Simulation summary

We ran r²SCAN on Ag4Au5Sn (P4/mmm) and found that its electronic density of states at the Fermi level N(EF) is 0.28 per eV per atom.

We ran r²SCAN on Mg2Cu5Zn5 (Pmmm) and found that its free-carrier plasma energy without interband screening is 7.12 eV, its lowest unscreened intraband plasma energy over electric-field directions is 6.56 eV, its lowest plasmon frequency is 12.11 eV, its localized surface plasmon resonance quality factor −ε1/ε2 at 633 nm is 1.2, its solar energy absorption of an opaque layer is 23 % and its visible transmittance T_vis at a film thickness of 10 nm is 28 %.

We ran r²SCAN on Sr2CuTe2F2 (P-4m2) and found that its imaginary part of the interband dielectric function at 0.5 eV is 10, its imaginary part of the interband dielectric function at 0.75 eV is 3.3, its imaginary part of the interband dielectric function at 1 eV is 2.5, its imaginary part of the interband dielectric function at 1.25 eV is 1.8, its imaginary part of the interband dielectric function at 1.5 eV is 2.4 and its imaginary part of the interband dielectric function at 2 eV is 0.19.

When Ba2MgSn3 (Cm) is calculated with r²SCAN, the partial DOS of Ba 5d states at EF per eV and Ba atom is 0.11, the partial DOS of Sn 5s states at EF per eV and Sn atom is 0.020 and the partial DOS of Sn 5p states at EF per eV and Sn atom is 0.087.

We ran r²SCAN on Na2ThGeS4 (P2/m) and found that its energy above the ground-state hull is 94 meV/atom, its cohesive energy per atom is 4.42 eV per atom, its volumetric mass density is 4.26 g/cc and its SOC-corrected formation energy is -1.442 eV per atom.

When CaLa2Rh (R-3m) is calculated with r²SCAN, the magnetic moment is 0.11 Bohr magnetons per atom.

When Sr7In3N2 (Cmmm) is calculated with r²SCAN, the electronic density of states at the Fermi level N(EF) is 0.50 per eV per atom.

When C7H6N2O5 (Cc) is calculated with r2SCAN+SOC, the spin splitting of the valence band is 0.00 meV and the conduction-band spin splitting is 0.00 meV.